r²SCAN+rVV10 gives a single Hf adatom on uncoated MgO(100) (remark: this method missed its lab check on metal adatoms) a ΔE_ads from the free atom (negative = exothermic) of -2.151 eV.
r²SCAN+rVV10 gives a single H adatom on Ir(110) (remark: not checked against measurements; the program warned about an electronic state; the slab's magnetism may be an artefact) a ΔE_ads from the free atom (negative = exothermic) of -2.931 eV.
r²SCAN+rVV10 predicts that a lone Ag ad-atom on Al(110) (remark: this method missed its lab check on metal adatoms) has a ΔE_ads from the free atom (negative = exothermic) of -3.063 eV.
DFT (PBEsol) predicts that an isolated Au adatom on strained Ti(0001) (in-plane ε_xx = ε_yy = −1.5%) (remark: the same calculation in r2SCAN+rVV10 missed its lab check on metal adatoms; the program warned about an electronic state) has a ΔE_ads from the free atom (negative = exothermic) of -4.708 eV.